Formula, Symmetry, System, Theory, Remark, Isotropic hyperfine coupling A_iso of the ⁷³Ge nucleus [MHz], Uniaxial part (A∥ − A_iso)/2 of the Ge-73 hyperfine tensor [MHz]
germanium-I, -, "interstitial Co atom, at the measured lattice, charge +1, spin 1, about Td symmetry, nucleus: Ge with 4 Ge at 2.45 to 2.49 Å and 1 Co at 2.85 Å, 2.85 Å from the atom with the most spin, mean of 6 alike", DD-PBE0 on HSE06 geometries, the isotropic part lacks core polarization, -5.41, 0.21
zinc-blende SiGe, F-43m, "Co on Si's site, an ordered alloy, charge -2, spin 3/2, about Td symmetry, nucleus: Ge with 1 Co at 2.36 Å and 3 Si at 2.39 Å, 2.36 Å from the atom with the most spin, mean of 4 alike", PBEsol on HSE06 geometries, the isotropic part lacks core polarization, -8.27, -1.21